PET-OMat-S+D3(BJ) (machine-learned potential) run on C54 Al2Ru finished: formation enthalpy = -0.68 eV/atom
r2SCAN run on RhSc4Mg3 [P4/mmm, #123] finished: lattice parameter a = 3.285 angstrom, lattice parameter c = 16.08 angstrom, mass density = 3.402 g cm⁻³, average nearest-neighbor distance = 3.014 angstrom, shortest interatomic distance = 2.789 angstrom
rMS-RPBEl run on Ti12AlCd3P2 [P-6] finished: mean density of states in a window of roughly ±0.4 eV centred on EF = 1.202 states/eV per atom, E_mix (ref. Ti6Cd2P and Ti6Al2P, both P-62m) = 6.569 meV atom⁻¹
LDA run on Ag6InAl [P4/mmm] finished: mean density of states in a window of roughly ±0.4 eV centred on EF = 0.317 states/eV per atom
r²SCAN+SOC run on Sn2ScLa9 [P4/mmm, #123], neutral Sn vacancy (V_Sn), 24-atom cell finished: mean density of states in a window of roughly ±0.4 eV centred on EF = 1.387 states/eV per atom
optB88-vdW run on TiNb3C2N2 [I4/mmm] (remark: doubtful: it includes the strain energy of another functional's geometry) finished: formation enthalpy = -1.21 eV/atom
r2SCAN run on HfScSb [P4/nmm, #129] finished: mean density of states in a window of roughly ±0.4 eV centred on EF = 0.747 states/eV per atom
HSE06 run on Al5Au7 [C2/m, #12], substitutional Pd on the Au site (Pd_Au) (next to 4 Al and 9 Au), 1 in 21 finished: ΔE_sub = -1.18 eV